| crystal | space group | system | theory | result |
|---|---|---|---|---|
| orthorhombic Cu2AuAg | Pmm2 | - | SevenNet-0 (machine-learned potential) | frequency of the lowest Γ-point optical mode (negative values denote imaginary frequencies) 56.37 cm⁻¹ |
| trigonal tellurium | P3_121 | (0001)-plane biaxial strain: +2.4% | PBE+D3(BJ) | frequency of the lowest Γ-point optical mode (negative values denote imaginary frequencies) 83.94 cm⁻¹ |
| tetragonal Cs2HgF4 | I4/mmm | (001)-plane biaxial strain: -3% | DFT (LDA) | frequency of the lowest Γ-point optical mode (negative values denote imaginary frequencies) 47.53 cm⁻¹; average high-frequency dielectric constant 2.965 |
| fcc scandium dihydride | - | (001)-plane biaxial strain: +2% | PET-OMAD-S (machine-learned potential) | frequency of the lowest Γ-point optical mode (negative values denote imaginary frequencies) 1011 cm⁻¹ |